Computed values

compound & space group & case & method & result \\
\hline
Sc3SiTe2 & #12 & Zn-on-Si substitution (Zn_Si), 1 in every 6 substituted & DFT-HSE06 & D(E) averaged from about 0.4 eV below to about 0.4 eV above EF 0.317 states/eV per atom \\
ZrFe4P2 & P42/mnm & neutral P vacancy, 28-atom cell & DFT-r2SCAN & D(E) averaged from about 0.4 eV below to about 0.4 eV above EF 0.577 states/eV per atom; spin polarization around the Fermi energy -31.64 %; total spin magnetic moment of the cell 37.86 Bohr magnetons; maximum spin magnetic moment on a single atom 2.737 Bohr magnetons \\
WC-type niobium nitride & #187 & - & DFT-PBEsol & D(E) averaged from about 0.4 eV below to about 0.4 eV above EF 0.154 states/eV per atom \\
cadmium arsenide (CdAs4) & #14 & - & DFT-PBEsol & D(E) averaged from about 0.4 eV below to about 0.4 eV above EF 0.124 states/eV per atom \\
intermetallic SnPt11Al4 & #6 & pair in the close arrangement & DFT-PBEsol & D(E) averaged from about 0.4 eV below to about 0.4 eV above EF 0.254 states/eV per atom \\
zirconium titanium vanadium nitride (Zr2Ti2VN5) & #160 & C-on-N substitution (C_N) (next to 3 V and 3 Zr), 1 in every 20 substituted & DFT-PBEsol & D(E) averaged from about 0.4 eV below to about 0.4 eV above EF 0.425 states/eV per atom \\
intermetallic Cu3Sn & #194 & - & DFT-r2SCAN & D(E) averaged from about 0.4 eV below to about 0.4 eV above EF 0.252 states/eV per atom \\
CaAuAl4Ge2 & R-3m & - & rev-vdW-DF2 & D(E) averaged from about 0.4 eV below to about 0.4 eV above EF 0.198 states/eV per atom \\
intermetallic Ti4MoAl3 & #8 & Pb-on-Al substitution (Pb_Al) (next to 4 Al, 2 Mo and 6 Ti), 1 in every 15 substituted & DFT-r2SCAN & D(E) averaged from about 0.4 eV below to about 0.4 eV above EF 0.769 states/eV per atom \\
barium zinc aluminum germanide (BaZn2AlGe) & #5 & - & BLYP & D(E) averaged from about 0.4 eV below to about 0.4 eV above EF 0.303 states/eV per atom \\
Pd6Ge2S & P-62m & Mn substituting for Pd (4-fold site), 16.7% Mn & DFT (LDA) & D(E) averaged from about 0.4 eV below to about 0.4 eV above EF 0.394 states/eV per atom; spin polarization around the Fermi energy -21.99 %; total spin magnetic moment of the cell 1.742 Bohr magnetons; maximum spin magnetic moment on a single atom 2.012 Bohr magnetons \\
intermetallic Pt6CuNi3Al6 & #107 & - & vdW-DF-C09 & D(E) averaged from about 0.4 eV below to about 0.4 eV above EF 0.458 states/eV per atom \\
antiperovskite Ti3AlC & - & Ge-on-Ti substitution (Ge_Ti), 1 in every 24 substituted & DFT-r2SCAN & D(E) averaged from about 0.4 eV below to about 0.4 eV above EF 0.660 states/eV per atom \\
iridium boride (Ir3B2) & #43 & neutral Ir vacancy (V_Ir) (site 1 of 2), 30-atom host supercell & DFT-r2SCAN & D(E) averaged from about 0.4 eV below to about 0.4 eV above EF 0.495 states/eV per atom \\
potassium hafnium tantalum oxide (K2HfTaO6) & #225 & Cs-on-K substitution (Cs_K), 1 in every 8 substituted & HISS & D(E) averaged from about 0.4 eV below to about 0.4 eV above EF 0.428 states/eV per atom \\
intermetallic Sr2AuZn4Sn3 & #115 & neutral Sn vacancy (V_Sn) (4-fold site), 30-atom host supercell & DFT-PBEsol & D(E) averaged from about 0.4 eV below to about 0.4 eV above EF 0.384 states/eV per atom \\
Cu3Au-type PtCu3 & - & Ru-on-Pt substitution (Ru_Pt), 1 in every 8 substituted & DFT (LDA) & D(E) averaged from about 0.4 eV below to about 0.4 eV above EF 0.593 states/eV per atom; total spin magnetic moment of the cell 0.002 Bohr magnetons; maximum spin magnetic moment on a single atom 0.000 Bohr magnetons; spin polarization around the Fermi energy -2.97 % \\
intermetallic TaPd & #123 & - & DFT-HSE06 & D(E) averaged from about 0.4 eV below to about 0.4 eV above EF 0.584 states/eV per atom \\
intermetallic Cu3Zn & #139 & Li-on-Zn substitution (Li_Zn), 1 in every 9 substituted & DFT-HSE06 & D(E) averaged from about 0.4 eV below to about 0.4 eV above EF 0.228 states/eV per atom \\
α-chromium & - & substitutional As atom (As_Cr), 1 in every 32 substituted & DFT-r2SCAN & D(E) averaged from about 0.4 eV below to about 0.4 eV above EF 0.652 states/eV per atom \\
gold difluoride & #64 & - & DFT-r2SCAN & D(E) averaged from about 0.4 eV below to about 0.4 eV above EF 0.380 states/eV per atom \\
intermetallic Ca2Pt3InGa4 & #115 & neutral Ga vacancy (V_Ga) (site 3 of 3), 30-atom host supercell & r2SCAN+SOC & D(E) averaged from about 0.4 eV below to about 0.4 eV above EF 0.435 states/eV per atom \\
Y2Cr2CoAl & C2/m & - & DFT-PBEsol & D(E) averaged from about 0.4 eV below to about 0.4 eV above EF 1.233 states/eV per atom \\
LaNb2Al4 & I4/mmm & neutral Nb vacancy, 28-atom cell & DFT-HSE06 & D(E) averaged from about 0.4 eV below to about 0.4 eV above EF 0.519 states/eV per atom \\
LaPt2Zn3 & P6/mmm & - & DFT-r2SCAN & D(E) averaged from about 0.4 eV below to about 0.4 eV above EF 0.453 states/eV per atom \\
intermetallic Ir3Ni & #123 & neutral Ni on the Ir site (Ni_Ir) (next to 12 Ir), 32-atom host supercell & vdW-DF-C09 & D(E) averaged from about 0.4 eV below to about 0.4 eV above EF 1.241 states/eV per atom \\
NbSi7C8 & #115 & Al-on-Si substitution (Al_Si) (site 3 of 3), 1 in every 14 substituted & DFT-PBEsol & D(E) averaged from about 0.4 eV below to about 0.4 eV above EF 0.212 states/eV per atom \\
intermetallic SrMgSc2Au4 & #166 & Ti-on-Sc substitution (Ti_Sc), 1 in every 8 substituted & DFT-PBEsol & D(E) averaged from about 0.4 eV below to about 0.4 eV above EF 0.633 states/eV per atom \\
TaMo2S3Se3 & #8 & neutral Se self-interstitial (Se_i), 27-atom host supercell & rev-vdW-DF2 & D(E) averaged from about 0.4 eV below to about 0.4 eV above EF 0.240 states/eV per atom \\
Hf3Zr4TiN8 & Cm & neutral Zr vacancy (site 3 of 4), 48-atom cell & r2SCAN+SOC & D(E) averaged from about 0.4 eV below to about 0.4 eV above EF 0.299 states/eV per atom \\
intermetallic Mo2CuAl9 & #149 & neutral Mo vacancy (V_Mo) (next to 12 Al), 36-atom host supercell & v2-sregTM & D(E) averaged from about 0.4 eV below to about 0.4 eV above EF 0.463 states/eV per atom \\
delta-WN & P-6m2 & La substituting for W, 5.56% La & DFT-r2SCAN & D(E) averaged from about 0.4 eV below to about 0.4 eV above EF 0.247 states/eV per atom \\